DFT results

Pd5AgSi (space group P4/mmm) by r²SCAN -> imaginary dielectric function ε2 (interband only) at 3 eV 11, imaginary dielectric function ε2 (interband only) at 5 eV 5.2
Th3Au2Si4 (space group C2/m) by r²SCAN -> imaginary dielectric function ε2 (interband only) at 3 eV 14, imaginary dielectric function ε2 (interband only) at 5 eV 9.3
Ca2P3Rh3 (space group Pmmn, no. 59) by r²SCAN -> imaginary dielectric function ε2 (interband only) at 3 eV 9.7, imaginary dielectric function ε2 (interband only) at 5 eV 5.7
Chevrel-phase Mo6S8Tl by r²SCAN -> imaginary dielectric function ε2 (interband only) at 0.5 eV 23, imaginary dielectric function ε2 (interband only) at 0.75 eV 10, imaginary dielectric function ε2 (interband only) at 1 eV 6.3, imaginary dielectric function ε2 (interband only) at 1.25 eV 3.0, imaginary dielectric function ε2 (interband only) at 1.5 eV 1.9, imaginary dielectric function ε2 (interband only) at 2 eV 9.3